{"compound": "AlReTi2(110) surface", "space_group": "Fm-3m, no. 225", "system": "slab: large", "method": "DFT-r2SCAN", "E_ads(Cl) from r2SCAN [eV]": -2.45, "E_ads of OH (r2SCAN) [eV]": -2.15, "r2SCAN adsorption energy of Cl relative to that of OH [eV]": -0.30}
{"compound": "BGe2Ni10Te3(001) surface", "space_group": "Amm2, no. 38", "system": "slab: large", "method": "DFT-r2SCAN", "E_ads(Cl) from r2SCAN [eV]": -0.96, "E_ads of OH (r2SCAN) [eV]": -1.07, "r2SCAN adsorption energy of Cl relative to that of OH [eV]": 0.12}
{"compound": "Be3Cu", "space_group": "R3m, no. 160", "system": "slab: large", "method": "DFT-r2SCAN", "E_ads(Cl) from r2SCAN [eV]": -1.97, "E_ads of OH (r2SCAN) [eV]": -2.40, "r2SCAN adsorption energy of Cl relative to that of OH [eV]": 0.43}
{"compound": "Ti2Be3Ga", "space_group": "P63/mmc", "system": "(0001) surface, slab: large", "method": "DFT-r2SCAN", "E_ads(Cl) from r2SCAN [eV]": -2.05, "E_ads of OH (r2SCAN) [eV]": -2.20, "r2SCAN adsorption energy of Cl relative to that of OH [eV]": 0.16}
{"compound": "Ge4Ni12SiTe7(0001) surface", "space_group": "R3m, no. 160", "system": "slab: large", "method": "DFT-r2SCAN", "E_ads(Cl) from r2SCAN [eV]": -1.30, "E_ads of OH (r2SCAN) [eV]": -1.17, "r2SCAN adsorption energy of Cl relative to that of OH [eV]": -0.13}
{"compound": "CMg3Ti2(0001) surface", "space_group": "P63/mmc, no. 194", "system": "slab: large", "method": "DFT-r2SCAN", "E_ads(Cl) from r2SCAN [eV]": -2.29, "E_ads of OH (r2SCAN) [eV]": -2.08, "r2SCAN adsorption energy of Cl relative to that of OH [eV]": -0.21}
{"compound": "BeCu3Mg2(0001) surface", "space_group": "P63/mmc, no. 194", "system": "slab: large", "method": "DFT-r2SCAN", "E_ads(Cl) from r2SCAN [eV]": -1.95, "E_ads of OH (r2SCAN) [eV]": -1.89, "r2SCAN adsorption energy of Cl relative to that of OH [eV]": -0.07}
{"compound": "AlBeTi2(110) surface", "space_group": "P4/mmm, no. 123", "system": "slab: large", "method": "DFT-r2SCAN", "E_ads(Cl) from r2SCAN [eV]": -2.49}